DFT results

Compound & Space group & Theory & Remark & Result \\
\hline
VTa$_2$CN$_2$ & Pm & DFT (LDA) & doubtful: it includes the strain energy of another functional's geometry & E$_f$ -1.00 eV per atom \\
Ti$_2$SiGe & Pmmm & DFT (PBEsol) & - & longest Si bond length in the first coordination shell 2.880 Å \\